Calculated properties

Calculations on Si-doped AlGaN (30% Al, [Si] = 10^18 cm⁻³) grown at 1050 °C with Δμ(N) = −1 eV with our DFT code (r2SCAN, Freysoldt) yield a log10 of the free electrons per cm³ of 17.86, a log10 of the fixed negative charges per cm³ of 16.7 and a supersaturation of the donor of -0.463 eV.

Calculations on 10^18 cm⁻³ Si in AlGaN with 85% Al, grown at 1050 °C and Δμ(N) = −1 eV with our DFT code (r2SCAN, Freysoldt) yield a log10 of the free electrons per cm³ of 17.23 and a supersaturation of the donor of 0.208 eV.

Calculations on Si-doped AlGaN (86% Al, [Si] = 10^19 cm⁻³) grown at 1300 °C with Δμ(N) = −1 eV with VASP (PBEsol, Makov-Payne) yield a log10 of the free electrons per cm³ of 18.99, a log10 of the fixed negative charges per cm³ of 16.98 and a supersaturation of the donor of -0.0284 eV.

Calculations on Si-doped AlGaN (33% Al, [Si] = 10^19.5 cm⁻³) grown at 900 °C with Δμ(N) = −1 eV with our DFT code (r2SCAN, Freysoldt) yield a log10 of the free electrons per cm³ of 19.37, a log10 of the cation vacancies per cm³, bound ones included of 18.45 and a supersaturation of the donor of 0.530 eV.

Calculations on Si-doped AlGaN (40% Al, [Si] = 10^17.9 cm⁻³) grown at 1300 °C with Δμ(N) = −1 eV with HSE (32% exact exchange) defect energies with charge neutrality yield a log10 of the free electrons per cm³ of 17.73, a log10 of the cation vacancies per cm³, bound ones included of 10.69 and a supersaturation of the donor of -0.518 eV.